Calculations on an O atom (bonded to 1 In, 1 Ga and 1 Zn; 3.86 Å from the defect) at interstitial H (charge -1; as a hydroxyl; nearest metals Ga at 2.3 Å, Zn at 2.4 Å, In at 2.6 Å, Zn at 2.9 Å and In at 3.0 Å) in underdense amorphous InGaZnO4 of density 4.75 g/cm³ with DFT-r2SCAN (remark: not checked against measurements; a learned potential made the glass; metals trap two of the electrons, and in HSE06 such forms are almost never as stable as charge +1; without the cell's charged background, about 0.2 eV higher per unit of positive charge; with the core hole its sign may differ) yield an O 1s XPS binding energy shift (initial-state approximation) referenced to the mean of all O sites in the defect-free film of 0.11 eV and an O 1s BE shift (initial state only, same atom, defective minus pristine) of -0.09 eV.